DFT results

| compound | symmetry | case | method | lattice thermal conductivity [W/(m K)] | isotopically pure lattice thermal conductivity [W/(m K)] | lattice thermal conductivity in 100 nm grains [W/(m K)] | lattice thermal diffusivity [mm²/s] | isochoric heat capacity [MJ/(m³ K)] | heat capacity weighted anharmonic linewidth percent of frequency |
|---|---|---|---|---|---|---|---|---|---|
| In2SnTe | I-42d | at 600 K | r2SCAN+rVV10 | 1.7 | 1.7 | 1.1 | 1.5 | 1.15 | 5.0 |